First-principles data

Compound & Space group & System & observed & Theory & Remark & Surface energy [J/m2] \\
\hline
TiMo & P2₁/m & (001) surface, t_film = 10.1 Å & - & DFT-PBE & - & 2.2 \\
cesium (Cs) & Fm-3m & (110) surface, t_film = 8.1 Å & - & MACE-MPA-0 (machine-learned potential) & - & 0.0 \\
SnPbSTe & R3m & (11-20) surface, 11.0 Å film & - & DFT (LDA) & doubtful: it includes the strain energy of another functional's geometry & 0.5 \\
CoPtGeSi & Pmc2₁ & (010) surface, t_film = 6.0 Å & - & DFT-r2SCAN & doubtful: it includes the strain energy of another functional's geometry & 1.9 \\
PtNi3Al4 & Cmmm & (100) surface, 11.6 Å film & - & DFT-PBEsol & - & 2.3 \\
fcc cobalt & - & (111) surface, t_film = 10.1 Å & Co (Fm-3m): mean surface energy 2.282 J/m² (high temperature, near melting point) & RPBE & - & 1.9 \\
NiCu₂Al & F-43m & (110) surface, t_film = 10.1 Å & - & DFT-r2SCAN & - & 1.8 \\
Mg₃Sn & P6₃/mmc & (0001) surface, t_film = 10.3 Å & - & DFT (LDA) & - & 0.6 \\
TiNi₂Al₃ & P-3m1 & (10-10) surface, t_film = 7.2 Å & - & PET-OMat-S (machine-learned potential) & - & 1.3 \\
Al₅GaSb₆ & Cm & (010) surface, t_film = 13.2 Å & - & DFT-r2SCAN & doubtful: it includes the strain energy of another functional's geometry & 0.7 \\
rock-salt titanium nitride & Fm-3m & (001) surface, t_film = 12.7 Å & - & DFT-PBE & - & 1.2 \\
AlFe & Pm-3m & (110) surface, 4.0 Å film & - & DFT (LDA) & doubtful: it includes the strain energy of another functional's geometry & 2.4 \\